Simulation summary

Ba2ZrTiO6 [#225]
functional: r2SCAN
remark: doubtful: it includes the strain energy of another functional's geometry
formation energy: -3.52 eV atom⁻¹

GaSc4Al2N7 [#107]
functional: PBE
formation energy: -1.35 eV atom⁻¹

AgNiAlF6 [#150]
functional: PBE+U
formation energy: -2.69 eV atom⁻¹

IrCo2 [#140]
functional: PBE
formation energy: 0.38 eV atom⁻¹